Simulation summary

oxygen vacancy with incorporated sulfur near the interface between amorphous Al2O3 and the amorphous InGaZnO4 beneath it, 0.2 Å into the amorphous InGaZnO4 from interface 1 by HISS (remark: one site in one model; the glass itself may hold the carrier; includes a wider rearrangement of the stack; the same calculation in HSE06 missed its lab check) -> thermodynamic transition level ε(+4/+2) relative to the valence band maximum of amorphous InGaZnO4 2.70 eV
interstitial O near the interface of amorphous SiO2 on amorphous InGaZnO4, 6.2 Å into the amorphous InGaZnO4 from interface 2, bonded to 1 In + 1 O + 1 Zn at charge +2, bonded to 2 Ga + 1 In + 1 Zn at charge -2 by hybrid DFT (HSE06) (remark: one site in one model; a metastable level; the defect moves or rebonds away from this site; this method missed its lab check) -> thermodynamic transition level ε(+1/0) relative to the valence band maximum of amorphous InGaZnO4 1.12 eV, trap level (+1/0) below EC of a-InGaZnO4 1.50 eV, thermodynamic transition level ε(+1/0) relative to the valence band maximum of amorphous SiO2 2.30 eV, trap level (+1/0) below EC of a-SiO2 5.17 eV